low-density a-InGaZnO4 (ρ = 5.53 g/cm³), O atom (bonded to 1 In, 1 Ga and 1 Zn; 3.59 Å from the defect) at an O vacancy (charge +2; the missing O was bonded to 1 In, 1 Ga and 1 Zn; nearest metals Ga at 1.8 Å, Zn at 1.8 Å, In at 2.2 Å, Zn at 2.8 Å and Zn at 3.3 Å) by r2SCAN (remark: not checked against measurements; a learned potential made the glass; without the cell's charged background, about 0.2 eV higher per unit of positive charge; with the core hole its sign may differ) => initial-state O 1s binding-energy shift (relative to its element's mean in the defect-free film) -0.33 eV, initial-state O 1s binding-energy shift (relative to the same atom without the defect) -0.15 eV